Computed values

r2SCAN meta-GGA predicts that Au2HfSSe2 (C2/m) has a mass per unit volume of 8.986 g/cm^3, a mean nearest-neighbour distance of 2.501 angstrom, a cell length a of 19.05 angstrom, a b-axis length of 3.912 angstrom, a c of 7.577 angstrom and a cell angle beta (conventional cell) of 93.69 deg.
DFT (PBEsol) predicts that Ni4CoSn (C2/m) has a mass per unit volume of 9.686 g/cm^3, a mean nearest-neighbour distance of 2.449 angstrom, a cell length a of 7.946 angstrom, a b-axis length of 3.616 angstrom, a c of 5.164 angstrom and a cell angle beta (conventional cell) of 107.6 deg.
DFT (PBEsol) predicts that AgKMnTe2 (I-4m2) has a mass per unit volume of 5.423 g/cm^3, a mean nearest-neighbour distance of 2.940 angstrom, a cell length a of 4.341 angstrom, a c of 14.85 angstrom and an average of the 8 shortest interatomic distances from the K site of 3.671 angstrom.
r2SCAN meta-GGA predicts that Cu5Al6 (Immm) has a mass per unit volume of 5.314 g/cm^3, a mean nearest-neighbour distance of 2.516 angstrom, a cell length a of 4.112 angstrom, a b-axis length of 5.926 angstrom, a c of 12.30 angstrom and a first-shell ⟨d⟩ at the Cu site of 2.684 angstrom.